First-principles data

With r²SCAN, we obtain for an O atom (bonded to 1 In, 1 Ga and 1 Zn; 3.44 Å from the defect) at interstitial H (charge -1; as H on metal; nearest metals Ga at 1.6 Å, In at 2.4 Å, Zn at 2.9 Å, Ga at 2.9 Å and Ga at 3.0 Å) in amorphous multicomponent oxide with In, Ga and Zn cations in a mole ratio of 1:3:6 (remark: not checked against measurements; a learned potential made the glass; usually not the lowest form at this charge; without the cell's charged background, about 0.2 eV higher per unit of positive charge; with the core hole its sign may differ) an initial-state O 1s binding-energy shift (relative to its element's mean in the defect-free film) of 0.06 eV and an initial-state O 1s binding-energy shift (relative to the same atom without the defect) of 0.04 eV.

With PBEsol on HSE06 geometries, we obtain for phosphorus at the nitrogen position (P(N)) in wurtzite GaN (charge +1, spin 1/2, about C1 symmetry, nucleus: Ga with 3 N at 1.91 to 1.93 Å and 1 P at 2.25 Å, 2.25 Å from the atom with the most spin) a quadrupole coupling eQVzz/h of ⁶⁹Ga of 15.9 MHz and a net spin on the atom (in its Voronoi cell) of 0.015 electrons.

With PBEsol ΔSCF on r²SCAN geometries, we obtain for an oxygen self-interstitial (O(i)) in baddeleyite (ZrO2) (charge -2, atom: Zr with 8 O at 2.06 to 2.39 Å, 2.1 Å from the defect) (remark: such values missed their lab check, which had only other elements) a core-level Zr 3d binding-energy shift (relative to the perfect crystal) of -0.58 eV.

With HSE06 on r²SCAN geometries, we obtain for an O atom (bonded to 2 In and 1 Ga at 1.85 to 2.12 Å) in amorphous multicomponent oxide with In, Ga and Zn cations in a mole ratio of 4:1:1 (defect-free, quenched sample 3) (remark: such values missed their lab check; a learned potential made the glass) a quadrupole coupling C_Q of ¹⁷O of 5.56 MHz.

Calculations on a surface O atom (bonded to Ga and In, and to Al of the adsorbate; 0.1 Å below the adsorbate-free surface's top heavy atom) beside intact adsorbed AlMe3 on pristine surface of amorphous InGaZnO4 (coverage 0.86 per nm²) with r²SCAN on r²SCAN+rVV10 geometries (remark: one small patch, and a learned potential made the glass; at best metastable, as a reacted form is lower) yield a Bader charge of O (ground state) of -1.41 e and a Bader charge of O (with the core hole, counting its charge) of -0.84 e.

With ωB97X-D3(BJ), we obtain for gaseous TaCl4(OSiH3)⁻ (doublet, anion of: tetrachloro(siloxo)tantalum) a Hirshfeld charge on the Ta atom of 0.49 e, a least positive Hirshfeld charge on one Cl atom of -0.34 e, a most positive Hirshfeld charge on one Cl atom of -0.27 e, a Hirshfeld charge on the siloxo ligand of -0.29 e, a Hirshfeld spin population on the Ta atom of 0.78 and a lowest Hirshfeld spin population on one Cl atom of 0.05.

With DD-r²SCAN, we obtain for the carbon–vacancy pair (V(Ge)–C(Ge)) in Ge-I (net spin 2 μB at charge -2 and 1 μB at charge -3) (remark: the spin is unsure; less sure for a partly filled level; depends on the cell's size; such values missed their lab check) a relaxation energy (charge -2, from the geometry of charge -3) of 0.05 eV, a Huang Rhys factor (charge -2, from the geometry of charge -3) of 4.0, an effective phonon energy (charge -2, along the -2/-3 configuration coordinate) of 13 meV, a relaxation energy (charge -3, from the geometry of charge -2) of 0.06 eV, a Huang Rhys factor (charge -3, from the geometry of charge -2) of 4.4 and an effective phonon energy (charge -3, along the -2/-3 configuration coordinate) of 14 meV.

With RPBE-D3//r²SCAN+rVV10, we obtain for PH3 adsorbed on the clean β-Si3N4(0001) surface (coverage 0.67 per nm², reacted: split into PH2 (on Si) and H (on N), 1 P-H bond opened) (remark: not checked against measurements; the surface is metastable, as it has a lower form; other products may be lower) a reactive adsorption energy from the gas (negative if exothermic) of -1.92 eV.

With r²SCAN, we obtain for GaAs:Zn (F-43m, N_Zn = 8.1×10²⁰ cm⁻³, 3.7% of Ga sites) (periodic array of neutral dopants, at the undoped r2SCAN lattice, no spin-orbit coupling) (remark: not checked against measurements) a Fermi level below the valence band edge of 0.248 eV and a Fermi level below the conduction band edge of 1.143 eV.

With r²SCAN on HSE06 geometries, we obtain for the chromium–germanium complex (Cr(i)–Ge(Si)) in diamond cubic Si (charge +1, spin 5/2, about C2v symmetry, nucleus: Si with 4 Si at 2.35 to 2.36 Å, 4.53 Å from the atom with the most spin, mean of 4 alike) (remark: the isotropic part lacks core polarization) an isotropic ²⁹Si hyperfine coupling a of -2.88 MHz and an axial ²⁹Si hyperfine coupling b (A∥ = a + 2b) of -0.19 MHz.

With GGA-PBEsol, we obtain for AlPt5P in P4/mmm (r2SCAN structure) a product ρλ of resistivity and mean free path (constant mean free path, along a) of 44.0 ×10⁻¹⁶ Ω m², a product ρλ of resistivity and mean free path (constant mean free path, along c) of 31.3 ×10⁻¹⁶ Ω m² and a product ρλ of resistivity and mean free path (constant mean free path, from the conductivity's mean over directions) of 38.7 ×10⁻¹⁶ Ω m².

With CCSD(T)//ωB97X-D3(BJ), we obtain for the gas-phase reaction HfCpCl3 + Si(NH2)4 → Hf(NHSi(NH2)3)Cl3 + CpH (second reactant: a molecular model of an amino group; surface modeled: silicon nitride) (remark: not checked against measurements; the pair has a much lower bound form, so the molecule may stay on the site instead; the new group bends back onto the metal, which a surface may not allow) a reaction enthalpy at 298 K of 10.9 kJ/mol.